Q: What does r²SCAN+U give for K2AgMoF6 [Fm-3m, cubic]?
A: The theoretical band-gap energy is 2.93 eV.